DFT results

At the HSE level, the Cu_C defect in carbon [Fd3̄m, #227] (charge +1, spin 1, about C3v symmetry, nucleus: Cu with 7 C at 1.79 to 2.48 Å, part of the defect and with the most spin) (remark: transition-metal guests' couplings missed their lab check; the orbital term is left out, and may be large) shows a ⁶³Cu anisotropic hyperfine constant b (A∥ = a + 2b) of -89.5 MHz.
According to RPBE//rev-vdW-DF2, the reaction RhCl(PF3)2* → RhCl(PF3)* + PF3* on Rh(111) precovered with 10.2 Si per nm² (1.57 nm² cell) (remark: the surface itself rearranges; only an estimate, as no saddle converged) has an apparent activation energy relative to the gas-phase reactant of -1.81 eV.
At the RPBE//rev-vdW-DF2 level, the reaction Mo(acac)3(g) + 0.4688 AlH3(N(CH3)3)(g) → Mo(s) + 0.4688 AlH3(g) + 51/16 CH2CCHCCH(g) + 0.4688 HCN(g) + 6 H2O(g) (acac: acetylacetonate) (remark: this method missed its lab check, putting depositions too far uphill) shows an electronic energy of reaction of 12.96 eV, a thermodynamic driving force as ΔG of reaction at 200 °C, each gas at 1 bar of 5.08 eV, a thermodynamic driving force as ΔG of reaction at 300 °C, each gas at 1 bar of 3.59 eV and a thermodynamic driving force as ΔG of reaction at 400 °C, each gas at 1 bar of 2.12 eV.
At the r2SCAN + Landauer transport level, Si solute at the fcc Al Σ3 (112)[11̄0] STGB (substituting for Al, 1.28 solute atoms per nm²) (remark: this method missed its lab check on pure metals' clean boundaries; the solute changed the boundary's structure; may not be converged) shows an added area-specific resistance vs. the undoped boundary of -0.023 fΩ m², a resistance-area product of 0.315 fΩ m², a mean probability of electron backscattering at the interface of 30.9 % and an area-normalized Landauer conductance of 0.9793 ×10¹⁵ S/m².
At the PBEsol ΔSCF on r2SCAN+rVV10 geometries level, a surface Hf atom (bonded to 6 O, and to N of the adsorbate; 1.5 Å below the adsorbate-free surface's top heavy atom) beside intact adsorbed trimethyl(pyrrolidino)silane on hydroxyl-covered monoclinic HfO₂(1̄11) with OH densities of 2.3 nm⁻² (terminal) and 2.3 nm⁻² (bridging) (coverage 0.76 per nm²) (remark: its lab check passed, but had no case like this; less sure for a transition metal in a compound) shows a hafnium 4f7/2 core-electron binding energy shift (ΔCEBE) from the same level in the substrate of 0.19 eV.
At the r2SCAN+rVV10 level, an isolated slab with 6 metal-atom layers built from bulk ferroelectric Pca21 Hf₀.₅Zr₀.₅O₂ in the (011) orientation (polar axis c, Hf and Zr in alternate planes, with 1 × (OH⁻ added on the positive face and H⁺ added on the negative face) per 37 Å² cell) (remark: not checked against measurements) shows an average metal–oxygen bond distance for O bonded to 2 cations at the positively poled surface of 1.98 Å, a mean Bader partial charge on oxygen atoms bridging 2 cations at the face toward which the polarization points of -1.26 e, an average metal–oxygen bond distance for O bonded to 3 cations at the positively poled surface of 2.10 Å, a mean Bader partial charge on oxygen atoms bridging 3 cations at the face toward which the polarization points of -1.30 e, a mean bond length ⟨d⟩ between OH and its 1 cation neighbour on the face with positive bound charge of 1.94 Å and a mean Bader charge on OH bonded to 1 cation at the positive polar face of -0.63 e.
At the a collision-limit estimate on CCSD(T)//PBE0-D3(BJ) level, the gas-phase reaction Ru(CO)4(NH3) → Ru(CO)4 + NH3 (remark: not checked against measurements) shows a log₁₀ of the upper-bound high-pressure-limit rate coefficient in s⁻¹ at 200 °C of 8.3, a log₁₀ of the upper-bound high-pressure-limit rate coefficient in s⁻¹ at 300 °C of 10.0 and a log₁₀ of the upper-bound high-pressure-limit rate coefficient in s⁻¹ at 400 °C of 11.1.
According to ωB97M-V//PBE0-D3(BJ), the gas-phase reaction CH2CHCHCO → CH2CHCH + CO (remark: not checked against measurements; a species has a lower, rearranged form) has a ΔH_298K of reaction of 274.4 kJ mol⁻¹.
According to HSE06 ΔSCF on r2SCAN+rVV10 geometries, an O atom (in O2; bonded to O, and to C of the surface) of reacted O2 (turned into CH3O2 (with CH3 from the slab, on Si)) on amorphous SiO₂ with a surface Si-CH₃ density of 4.1 nm⁻² (coverage 0.69 per nm²) (remark: not checked against measurements; one small patch, and a learned potential made the glass; other products may be lower; less sure, as electrons probably drifted into a level that the hole pulls down) has an O 1s BE shift from O with 2 bonded H neighbors in H₂O vapor of -0.57 eV.
According to PBEsol ΔSCF on r2SCAN+rVV10 geometries, a W atom (in C5O5W; bonded to 5 C, and to 3 Cu of the surface) of reacted W(CO)6 (split into C5O5W (on Cu) and CO (on Cu)) on clean Cu(111) (coverage 1.14 per nm²) (remark: its lab check passed, but had no case like this; its calibration, in a metal, may not carry over; other products may be lower; less sure for a transition metal in a compound) has a W 4f7/2 core-level binding energy relative to E_F (calibrated against one experimental peak) of 31.17 eV.
According to ωB97M-V/SMD//B3LYP-D4, Y-O bond breaking by HCl(aq) in Y₂O₃ modeled as an Y(OH)F(H₂O)-OY(OH)₂(H₂O) cluster (3 further explicit waters, etchant at 1 mol/L, its parts already together, an alternative to the lowest path found, a path on which the metal first binds the new group) (remark: this method missed its lab check; the metal has fewer neighbors than in many solids, so may react far more easily than its film; the metal may hold too few waters; ωB97M-V's barriers on metals are below measured ones; forms with a further bridge, which can be much lower, were left out) has a Gibbs energy of activation at 25 °C taken as the largest increase from the reactants or any preceding minimum of 54.7 kJ mol⁻¹.
According to r2SCAN on r2SCAN+rVV10 geometries, a substrate-free ZrO₂ film 5 cation layers thick, cut parallel to the (111) plane of the non-polar Pbcn crystal (indexed on a 5.0 × 5.6 × 5.2 Å cell, with 2 H2O taken up on each face per 48 Å² cell) (remark: not checked against measurements; the Pbcn crystal isn't quite a minimum; it may have no barrier to the lower form; sensitive to the arrangement of H; only metastable) has a vacuum-level difference ΔE_vac between the two sides (absolute value) of 0.00 eV.
At the optB88-vdW//rev-vdW-DF2 level, CH3CH(CH3)NCH adsorbed on Ni(111) (remark: the same calculation in rev-vdW-DF2 missed its lab check) shows a formation energy w.r.t. CH₄(g) + NH₃(g) + H₂(g) of 2.72 eV.
At the scalar-relativistic ωB97M-V level, an isolated pair of neutral As and Te atoms (lowest electronic state found, head-on collision, by centre-of-mass energy) (remark: not checked against measurements) shows a minimum internuclear distance at a collision energy of 1000 eV of 0.665 Å and a minimum internuclear distance at a collision energy of 3000 eV of 0.4701 Å.
According to RPBE-D3//r2SCAN+rVV10, SiH2(NEt2)2 adsorbed on hydroxylated rutile SnO2(110), with 4.7 terminal OH and 4.7 bridging OH per nm² (coverage 0.58 per nm², reacted: SiC8H23N2 (with H from the surface, on O)) (remark: not checked against measurements; depends on the slab's thickness; other products may be lower) has a reactive chemisorption energy, gas-phase reference (negative = exothermic) of -0.99 eV.
At the LDA level, polar orthorhombic (Pca21) ZrO2 with Ce on 6.25% of the cation sites ((111) film at +2% biaxial strain, one quasi-random Zr30Ce2O64 cell, uniform polarization reversal through the tetragonal structure) (remark: the same calculation in r2SCAN+rVV10 missed its lab check; the tetragonal structure is distorted; real films switch at far lower fields) shows an intrinsic coercive field for forward switching, from the steepest slope of the energy path of 6.0 MV/cm and an intrinsic coercive field from the maximum slope of the switching path, backward of 6.0 MV/cm.
According to ωB97M-V//r2SCAN+rVV10, an inhibitor layer of pyrrole (bound by pyrrole → C4H4N* + H*, opening a bond of the surface) on amorphous Si3N4 with 4.3 NH2 and 4.3 NH per nm² (1.16 nm² cell) (remark: r2SCAN+rVV10 missed its lab check on layers' densities and losses; one more molecule would fit; one patch of a glass that a learned potential made; sensitive to the site; the slab has a lower form; this layer may not form) has a θ_sat, until sites run out or further molecules gain over 1.4 eV less than the first of 1.7 molecules per nm².
According to PBE0-D3(BJ)//ωB97X-D3(BJ), the EI fragmentation BiO + e⁻ → O⁺ + Bi + 2e⁻ in the gas phase (remark: not checked against measurements) has a reaction threshold energy from thermochemistry at 0 K of 17.30 eV.
According to r2SCAN with spin–orbit coupling + Boltzmann transport with a constant mean free path, InCuY [P6̄2m, #189] (r2SCAN structure) (remark: the same calculation in r2SCAN missed its lab check; so anisotropic that a polycrystal's value can lie far from the mean) has an ordinary Hall coefficient for B ∥ a and ω_cτ ≪ 1 at 295 K (R_H < 0 for electrons) of 2.00 ×10⁻¹⁰ m³/C, a low-field ordinary Hall coefficient R_H at 295 K for B ∥ c of 16.9 ×10⁻¹⁰ m³/C and an orientationally averaged weak-field ordinary Hall coefficient at 295 K of 6.98 ×10⁻¹⁰ m³/C.
At the PBE0-D3(BJ) on r2SCAN+rVV10 geometries level, the reaction Si-N + H2 → Si-H + H-N of one molecule with one Si-N bond in Si₂N₂O in the amorphous state (at one 1.73 Å bond picked as typical, with the attacked Si bonded to 1 O and 3 N, and the leaving N to 3 Si at angles of 86° and 119° to the bond) (remark: not checked against measurements; a learned potential made the glass) shows an initial-state energy (molecule next to the bond) referenced to the free gas and the bare glass of 0.78 eV.
At the ωB97M-V//ωB97X-D3(BJ) level, the gas-phase dissociation ScCl2(SMe)⁺ → ScCl2 + SMe⁺ (remark: not checked against measurements; unsure, as CCSD(T) disagrees) shows an E_diss at 0 K of 3.89 eV.
According to LDA, a rutile TiO₂ supercell (8 formula units) with 1 Sc and 1 V substituting for Ti atoms (lowest arrangement found, stress-free, space group P1, the ideal rutile cell's axes a ≤ b) (remark: not checked against measurements) has a length of lattice vector a of 4.579 Å, a b of 4.583 Å, a lattice parameter c of 2.935 Å, a unit-cell volume per formula unit (V/Z) of 30.79 Å3 and a largest departure of a unit-cell angle from 90° of 0.6 deg.
At the transition-state theory on r2SCAN+rVV10 level, tetrakis(dimethylamido)hafnium adsorbed on a full inhibitor layer of isopropanol (bound by iPrOH → C3H7O* + ½ H2; 3.8 per nm²) on clean Ru(0001) (1.57 nm² cell, gas at 10 Pa) (remark: not checked against measurements; with estimated vibrations) shows a log10(equilibrium coverage) of the molecularly adsorbed species at 250 °C, as a fraction of sites and with reactions neglected of -10.0.
According to r2SCAN+rVV10, the reaction SiH2Cl* → SiH* + HCl(g) (elimination from an adsorbed fragment; the group's Cl leaves with one of its own H atoms) at two bonded surface atoms (Ge-SiH2Cl and Ge-H) on otherwise H-terminated Si(110) (1.25 nm² cell) has a d(Cl–H) at the TS (bond formed) of 1.51 Å, a TS bond length of the Si–Cl bond that is cleaved of 2.86 Å, a TS bond length of the Si–H bond that is cleaved of 1.72 Å and a lower bound on the TS imaginary frequency of 309 cm⁻¹.
At the r2SCAN+rVV10 with HSE06 band edges level, the Mg_As defect in monoclinic arsenic selenide (on the 4e site with 3 Se neighbours at a mean 2.42 Å) (remark: a further charge may be stable; this method missed its lab check) shows a lowest charge state that is stable of -1 e.
At the HSE06+D3(BJ)//r2SCAN+rVV10 level, a cluster of 4 Ru atoms on a single layer of 1T-HfS₂ (unreacted with the surface) (remark: the same calculation in r2SCAN+rVV10 missed its lab check; rests on an intact structure that is metastable against reacting with the surface; the flat form isn't level) shows an energy of the heaped or upright form less the flat-lying form of 1.97 eV.
At the r²SCAN level, the Zn_Al–F_O complex in α-aluminum oxide (charge 0) (remark: such values missed their lab check) shows an O 1s BE shift vs. the defect-free crystal in the initial-state approximation (single atom 2.1 Å from the defect centre, 3rd highest in value of 3 environments at this distance) of -0.27 eV, an initial-state O 1s core-level binding energy shift relative to the pristine crystal for an atom 2.1 Å from the defect center (2nd highest value among 3 inequivalent site types at that distance) of -0.17 eV, an oxygen 1s initial-state core-level shift (CLS) in binding energy with respect to the pristine crystal, for the one atom with the highest value among 3 inequivalent types 2.1 Å from the center of the defect of -0.05 eV, an initial-state ΔBE(O 1s) vs. defect-free crystal (single atom at r = 2.2 Å from defect center) of -0.31 eV, an initial-state ΔBE(O 1s) vs. defect-free crystal (single atom at r = 2.7 Å from defect center) of 0.12 eV and an initial-state ΔBE(O 1s) vs. defect-free crystal (single atom at r = 3.0 Å from defect center) of -0.25 eV.
At the scalar-relativistic LDA level, an isolated pair of neutral Li and I atoms (lowest electronic state found, classical scattering by the repulsive part of the potential, by centre-of-mass energy) (remark: not checked against measurements) shows a diffusion cross section at 100 eV of 2.31 Å², a diffusion cross section at 300 eV of 1.22 Å², a diffusion cross section at 1000 eV of 0.509 Å² and a diffusion cross section at 3000 eV of 0.202 Å².
At the HSE level, an O vacancy with added F near the interface of amorphous SiO2 on amorphous InGaZnO4 (model 2) (0.5 Å into the amorphous InGaZnO4 from interface 2) (remark: one site in one model; the defect moves or rebonds away from this site; a lower structure may be missing; not checked against measurements) shows a binding energy of F relative to a free F atom (positive if bound), Fermi level at the VBM of amorphous InGaZnO₄ of 2.20 eV, an E_b(F) at E_F = midgap of a-InGaZnO₄ (vs. free F atom, E_b > 0 means bound) of 3.52 eV and an energy required to remove the F atom to a free atom, with the Fermi level at the CBM of amorphous InGaZnO₄ of 4.83 eV.
At the ωB97M-V//ωB97X-D3(BJ) level, electron-attachment-induced fragmentation of gaseous S(OH) into OH⁻ and a neutral sulfur atom (remark: not checked against measurements) shows a reaction threshold energy from thermochemistry at 0 K of 1.67 eV.
At the B2GP-PLYP-D3(BJ)//ωB97X-D3(BJ) level, gaseous ZrF4(PMe3) (name: tetrafluoro(trimethylphosphine)zirconium) (remark: not checked against measurements; the ion is at best metastable; a dipole-bound anion wouldn't show in this basis) shows an EA_ad of -0.06 eV.
According to a collision-limit estimate on PBE0-D3(BJ) with Lindemann falloff, the gas-phase reaction CH3C(CH3)C(CH3)CH3 → CH3C(CH3)CCH3 + CH3 (remark: not checked against measurements) has a log10 of an upper bound on the rate constant in s⁻¹ at 300 °C, in 100 Pa of N₂ of -16.3.